Calculated properties

r²SCAN+rVV10 + harmonic transition-state theory on rescaled r²SCAN geometries and vibrations run on Mo (Im-3m), S migration by the interstitial mechanism (remark: not checked against measurements; the barrier differs much at the rougher settings that chose the path; most of the impurity would be trapped at vacancies, so a measured diffusivity would be lower) finished: log₁₀[D(100 °C)/(m² s⁻¹)] = -10.9, log₁₀[D(400 °C)/(m² s⁻¹)] = -9.4, log₁₀[D(800 °C)/(m² s⁻¹)] = -8.6, diffusion activation energy Q (from the slope of the Arrhenius plot at 400 °C) = 0.26 eV, log10 of the diffusion pre-exponential factor D_0 (m²/s) at 400 °C = -7.4
RPBE + harmonic transition-state theory on rescaled r²SCAN geometries and vibrations run on NiAl (Pm-3m), S_{i} migration (remark: not checked against measurements; the small cell strains the saddle, raising its energy; most of the impurity would be trapped at vacancies, so a measured diffusivity would be lower) finished: log₁₀[D(100 °C)/(m² s⁻¹)] = -12.2, log₁₀[D(400 °C)/(m² s⁻¹)] = -10.0, log₁₀[D(800 °C)/(m² s⁻¹)] = -9.0, diffusion activation energy Q (from the slope of the Arrhenius plot at 400 °C) = 0.36 eV, log10 of the diffusion pre-exponential factor D_0 (m²/s) at 400 °C = -7.3
PBEsol + harmonic transition-state theory on rescaled r²SCAN geometries and vibrations run on additional O atom in a-Ti37Al27C36, without quantum tunnelling, averaged across cells (remark: not checked against measurements; the glass itself settled at a site, which makes this unsure; a site's energy may be too low, if the glass itself settled; a most stable site has a host atom moved to another place, and a lower one may have been missed; for H in metallic glasses such barriers are mostly above the measured ones; a learned potential made the glass; may be off by several orders of magnitude) finished: diffusion coefficient at 25 °C as log₁₀(D/(m²/s)) = -30.4, diffusion coefficient at 100 °C as log₁₀(D/(m²/s)) = -25.7, diffusion coefficient at 400 °C as log₁₀(D/(m²/s)) = -17.2
RPBE + harmonic transition-state theory on rescaled r²SCAN geometries and vibrations run on Os (P6_3/mmc), O_{i} migration, fastest direction: [001] (remark: the same calculation in r2SCAN missed its lab check on diffusivities; most of the impurity would be trapped at vacancies, so a measured diffusivity would be lower; reaching this path from the most stable site may cost more) finished: log₁₀[D(100 °C)/(m² s⁻¹)] = -25.4, log₁₀[D(400 °C)/(m² s⁻¹)] = -17.0, log₁₀[D(800 °C)/(m² s⁻¹)] = -13.1, diffusion activation energy Q (from the slope of the Arrhenius plot at 400 °C) = 1.40 eV, log10 of the diffusion pre-exponential factor D_0 (m²/s) at 400 °C = -6.5
r²SCAN+rVV10 + harmonic transition-state theory on rescaled r²SCAN geometries and vibrations run on Ru (P6_3/mmc), F_{i} migration, in the (001) plane, where transport is slowest (remark: not checked against measurements; most of the impurity would be trapped at vacancies, so a measured diffusivity would be lower; reaching this path from the most stable site may cost more) finished: log₁₀[D(100 °C)/(m² s⁻¹)] = -19.3, log₁₀[D(400 °C)/(m² s⁻¹)] = -13.6, log₁₀[D(800 °C)/(m² s⁻¹)] = -10.9, diffusion activation energy Q (from the slope of the Arrhenius plot at 400 °C) = 0.96 eV, log10 of the diffusion pre-exponential factor D_0 (m²/s) at 400 °C = -6.4
r²SCAN + harmonic transition-state theory run on CuAl2 (I4/mcm), H migration by the interstitial mechanism, no tunneling, in the slowest direction, within the (001) plane (remark: not checked against measurements; in at least one functional the barrier is too small to resolve; rough, as the barrier is comparable to kT) finished: log₁₀[D(100 °C)/(m² s⁻¹)] = -13.2, log₁₀[D(400 °C)/(m² s⁻¹)] = -10.2, log₁₀[D(800 °C)/(m² s⁻¹)] = -8.8, diffusion activation energy Q (from the slope of the Arrhenius plot at 400 °C) = 0.50 eV, log10 of the diffusion pre-exponential factor D_0 (m²/s) at 400 °C = -6.5
RPBE + harmonic transition-state theory on rescaled r²SCAN geometries and vibrations run on Ti2N (P4_2/mnm), F_{i} migration, in the (001) plane, where transport is slowest (remark: not checked against measurements) finished: log₁₀[D(100 °C)/(m² s⁻¹)] = -35.7, log₁₀[D(400 °C)/(m² s⁻¹)] = -23.1, log₁₀[D(800 °C)/(m² s⁻¹)] = -17.2, diffusion activation energy Q (from the slope of the Arrhenius plot at 400 °C) = 2.10 eV, log10 of the diffusion pre-exponential factor D_0 (m²/s) at 400 °C = -7.4
RPBE + harmonic transition-state theory on rescaled r²SCAN geometries and vibrations run on RuSi (Pm-3m), C migration by the interstitial mechanism (remark: not checked against measurements; most of the impurity would be trapped at vacancies, so a measured diffusivity would be lower) finished: log₁₀[D(100 °C)/(m² s⁻¹)] = -25.2, log₁₀[D(400 °C)/(m² s⁻¹)] = -16.7, log₁₀[D(800 °C)/(m² s⁻¹)] = -12.8, diffusion activation energy Q (from the slope of the Arrhenius plot at 400 °C) = 1.41 eV, log10 of the diffusion pre-exponential factor D_0 (m²/s) at 400 °C = -6.1
RPBE + harmonic transition-state theory on rescaled r²SCAN geometries and vibrations run on TiSi (Pnma), C_{i} migration, direction of minimum diffusion coefficient: [001] (remark: not checked against measurements; reaching this path from the most stable site may cost more) finished: log₁₀[D(100 °C)/(m² s⁻¹)] = -28.5, log₁₀[D(400 °C)/(m² s⁻¹)] = -18.5, log₁₀[D(800 °C)/(m² s⁻¹)] = -13.9, diffusion activation energy Q (from the slope of the Arrhenius plot at 400 °C) = 1.66 eV, log10 of the diffusion pre-exponential factor D_0 (m²/s) at 400 °C = -6.1
r²SCAN+rVV10 + harmonic transition-state theory on rescaled r²SCAN geometries and vibrations run on TaN (P-6m2), B_{i} migration, at rest B takes a site of N and pushes that atom out, in the slowest direction, along [001] (remark: not checked against measurements; the path seems to pass a lower site, so the real barrier is higher; most of the impurity would be trapped at vacancies, so a measured diffusivity would be lower; reaching this path from the most stable site may cost more) finished: log₁₀[D(100 °C)/(m² s⁻¹)] = -44.2, log₁₀[D(400 °C)/(m² s⁻¹)] = -27.4, log₁₀[D(800 °C)/(m² s⁻¹)] = -19.7, diffusion activation energy Q (from the slope of the Arrhenius plot at 400 °C) = 2.78 eV, log10 of the diffusion pre-exponential factor D_0 (m²/s) at 400 °C = -6.6
r²SCAN+rVV10 + harmonic transition-state theory on rescaled r²SCAN geometries and vibrations run on TiAlN2 (I4_1/amd), H_{i} migration, without tunneling correction, fastest direction, parallel to the (001) plane (remark: not checked against measurements; most of the impurity would be trapped at vacancies, so a measured diffusivity would be lower) finished: log₁₀[D(100 °C)/(m² s⁻¹)] = -10.5, log₁₀[D(400 °C)/(m² s⁻¹)] = -8.8, log₁₀[D(800 °C)/(m² s⁻¹)] = -7.9, diffusion activation energy Q (from the slope of the Arrhenius plot at 400 °C) = 0.30 eV, log10 of the diffusion pre-exponential factor D_0 (m²/s) at 400 °C = -6.5
PBEsol + harmonic transition-state theory on rescaled r²SCAN geometries and vibrations run on additional O atom in a-Ta75Si25, without quantum tunnelling, averaged across cells (remark: not checked against measurements; the glass itself settled at a site, which makes this unsure; for H in metallic glasses such barriers are mostly above the measured ones; a learned potential made the glass; may be off by several orders of magnitude) finished: diffusion coefficient at 25 °C as log₁₀(D/(m²/s)) = -39.7, diffusion coefficient at 100 °C as log₁₀(D/(m²/s)) = -33.1, diffusion coefficient at 400 °C as log₁₀(D/(m²/s)) = -21.3
PBEsol + harmonic transition-state theory on rescaled r²SCAN geometries and vibrations run on TiAl (P4/mmm), S_{i} migration, fastest direction: [001] (remark: not checked against measurements; run without spin, though r2SCAN would give the crystal moments; most of the impurity would be trapped at vacancies, so a measured diffusivity would be lower) finished: log₁₀[D(100 °C)/(m² s⁻¹)] = -31.6, log₁₀[D(400 °C)/(m² s⁻¹)] = -19.9, log₁₀[D(800 °C)/(m² s⁻¹)] = -14.4, diffusion activation energy Q (from the slope of the Arrhenius plot at 400 °C) = 1.95 eV, log10 of the diffusion pre-exponential factor D_0 (m²/s) at 400 °C = -5.3
PBEsol + harmonic transition-state theory on rescaled r²SCAN geometries and vibrations run on Rh (Fm-3m), B_{i} migration (remark: the same calculation in r2SCAN missed its lab check on diffusivities) finished: log₁₀[D(100 °C)/(m² s⁻¹)] = -38.1, log₁₀[D(400 °C)/(m² s⁻¹)] = -24.1, log₁₀[D(800 °C)/(m² s⁻¹)] = -17.5, diffusion activation energy Q (from the slope of the Arrhenius plot at 400 °C) = 2.34 eV, log10 of the diffusion pre-exponential factor D_0 (m²/s) at 400 °C = -6.6
PBEsol + harmonic transition-state theory on rescaled r²SCAN geometries and vibrations run on RuAl (Pm-3m), S_{i} migration (remark: not checked against measurements; most of the impurity would be trapped at vacancies, so a measured diffusivity would be lower) finished: log₁₀[D(100 °C)/(m² s⁻¹)] = -21.5, log₁₀[D(400 °C)/(m² s⁻¹)] = -14.5, log₁₀[D(800 °C)/(m² s⁻¹)] = -11.3, diffusion activation energy Q (from the slope of the Arrhenius plot at 400 °C) = 1.16 eV, log10 of the diffusion pre-exponential factor D_0 (m²/s) at 400 °C = -5.8
r²SCAN + harmonic transition-state theory run on Ta2AlC (P6_3/mmc), H_{i} migration, along [001], the slowest diffusion direction, tunneling neglected (remark: not checked against measurements) finished: log₁₀[D(100 °C)/(m² s⁻¹)] = -41.5, log₁₀[D(400 °C)/(m² s⁻¹)] = -25.2, log₁₀[D(800 °C)/(m² s⁻¹)] = -17.7, diffusion activation energy Q (from the slope of the Arrhenius plot at 400 °C) = 2.69 eV, log10 of the diffusion pre-exponential factor D_0 (m²/s) at 400 °C = -5.1
r²SCAN + harmonic transition-state theory run on Pt (Fm-3m), N_{i} migration (remark: this method missed its lab check on diffusivities; run without spin, though r2SCAN would give the crystal moments) finished: log₁₀[D(100 °C)/(m² s⁻¹)] = -30.2, log₁₀[D(400 °C)/(m² s⁻¹)] = -19.5, log₁₀[D(800 °C)/(m² s⁻¹)] = -14.5, diffusion activation energy Q (from the slope of the Arrhenius plot at 400 °C) = 1.78 eV, log10 of the diffusion pre-exponential factor D_0 (m²/s) at 400 °C = -6.2
r²SCAN + harmonic transition-state theory run on Al3Sc (Pm-3m), O_{i} migration (remark: not checked against measurements) finished: log₁₀[D(100 °C)/(m² s⁻¹)] = -13.9, log₁₀[D(400 °C)/(m² s⁻¹)] = -10.4, log₁₀[D(800 °C)/(m² s⁻¹)] = -8.9, diffusion activation energy Q (from the slope of the Arrhenius plot at 400 °C) = 0.56 eV, log10 of the diffusion pre-exponential factor D_0 (m²/s) at 400 °C = -6.3
r²SCAN+rVV10 + harmonic transition-state theory on rescaled r²SCAN geometries and vibrations run on Cu (Fm-3m), Ar migration by the interstitial mechanism, at rest Ar takes a site of Cu and pushes that atom out (remark: not checked against measurements; the small cell strains the interstitial, raising its energy; the small cell strains the saddle, raising its energy; most of the impurity would be trapped at vacancies, so a measured diffusivity would be lower; reaching this path from the most stable site may cost more) finished: log₁₀[D(100 °C)/(m² s⁻¹)] = -13.1, log₁₀[D(400 °C)/(m² s⁻¹)] = -10.7, log₁₀[D(800 °C)/(m² s⁻¹)] = -9.5, diffusion activation energy Q (from the slope of the Arrhenius plot at 400 °C) = 0.42 eV, log10 of the diffusion pre-exponential factor D_0 (m²/s) at 400 °C = -7.6
r²SCAN + harmonic transition-state theory run on IrAl (Pm-3m), N_{i} migration (remark: not checked against measurements; the real crystal is probably full of vacancies, unlike this ideal one; most of the impurity would be trapped at vacancies, so a measured diffusivity would be lower) finished: log₁₀[D(100 °C)/(m² s⁻¹)] = -14.3, log₁₀[D(400 °C)/(m² s⁻¹)] = -10.9, log₁₀[D(800 °C)/(m² s⁻¹)] = -9.4, diffusion activation energy Q (from the slope of the Arrhenius plot at 400 °C) = 0.56 eV, log10 of the diffusion pre-exponential factor D_0 (m²/s) at 400 °C = -6.7
r²SCAN + harmonic transition-state theory run on RhSi (Pnma), H_{i} migration, tunnelling ignored, direction of most rapid transport, little directional dependence (remark: not checked against measurements) finished: log₁₀[D(100 °C)/(m² s⁻¹)] = -12.2, log₁₀[D(400 °C)/(m² s⁻¹)] = -9.4, log₁₀[D(800 °C)/(m² s⁻¹)] = -8.3, diffusion activation energy Q (from the slope of the Arrhenius plot at 400 °C) = 0.44 eV, log10 of the diffusion pre-exponential factor D_0 (m²/s) at 400 °C = -6.1
RPBE + harmonic transition-state theory on rescaled r²SCAN geometries and vibrations run on Ir (Fm-3m), He_{i} migration (remark: not checked against measurements; most of the impurity would be trapped at vacancies, so a measured diffusivity would be lower) finished: log₁₀[D(100 °C)/(m² s⁻¹)] = -9.2, log₁₀[D(400 °C)/(m² s⁻¹)] = -8.4, log₁₀[D(800 °C)/(m² s⁻¹)] = -8.1, diffusion activation energy Q (from the slope of the Arrhenius plot at 400 °C) = 0.11 eV, log10 of the diffusion pre-exponential factor D_0 (m²/s) at 400 °C = -7.6
r²SCAN + harmonic transition-state theory run on TiSi2 (Fddd), Cl_{i} migration, in its stable configuration Cl displaces one Si atom and occupies its site, shortest axis a, longest axis c, slowest diffusion, along [010] (remark: not checked against measurements; most of the impurity would be trapped at vacancies, so a measured diffusivity would be lower) finished: log₁₀[D(100 °C)/(m² s⁻¹)] = -28.9, log₁₀[D(400 °C)/(m² s⁻¹)] = -19.0, log₁₀[D(800 °C)/(m² s⁻¹)] = -14.4, diffusion activation energy Q (from the slope of the Arrhenius plot at 400 °C) = 1.65 eV, log10 of the diffusion pre-exponential factor D_0 (m²/s) at 400 °C = -6.7
r²SCAN + harmonic transition-state theory run on Mo3Al (Pm-3n), F_{i} migration (remark: not checked against measurements) finished: log₁₀[D(100 °C)/(m² s⁻¹)] = -12.3, log₁₀[D(400 °C)/(m² s⁻¹)] = -9.8, log₁₀[D(800 °C)/(m² s⁻¹)] = -8.8, diffusion activation energy Q (from the slope of the Arrhenius plot at 400 °C) = 0.40 eV, log10 of the diffusion pre-exponential factor D_0 (m²/s) at 400 °C = -6.9